Simulation summary

r²SCAN+SOC gives the Ta$_{\mathrm{Ni}}$ defect in rhombohedral Ni$_{3}$C (doped with 4.17% tantalum) a density of states within about 0.4 eV of the Fermi level of 0.562 states/eV per atom. HLE17 predicts that ordered Cd$_{0.5}$Hg$_{0.5}$Te [P3m1, No. 156] has a calculated widest gap near the Fermi level of 0.350 eV and a calculated gap between filled and empty levels of 0.350 eV. WC gives the Br$_{\mathrm{S}}$ defect in a sheet of HfSTe (doped with 25% bromine) (remark: doubtful) a work function of 4.51 eV. r2SCAN gives Au5Sn4 [I4/m] a density of states within about 0.2 eV of the Fermi level of 0.414 states/eV per atom. MS-B86bl gives PdNi$_{4}$Cu$_{4}$ intermetallic [I4/mmm, No. 139] a magnetic moment of 0.23 μB per atom. WC predicts that the Na$_{\mathrm{Ba}}$[0] defect in NaBa$_{4}$B$_{3}$N$_{6}$ [Im$\bar{3}$m, No. 229] (28 atoms/cell) has a calculated widest gap near the Fermi level of 2.042 eV and a calculated gap between filled and empty levels of 0.000 eV. HSE03 predicts that a (100)-oriented surface of Mg$_{5}$In intermetallic [Amm2, No. 38] (t$_{film}$ = 9.7 Å) (remark: doubtful) has a density of states within about 0.2 eV of the Fermi level of 0.399 states/eV per atom. PBEsol gives Sb substituting for Mg in SrMg2H6 [P4/mmm] (1 in 8) a net spin moment of the cell of 1 μB and a largest spin moment on one atom of 0.071 μB.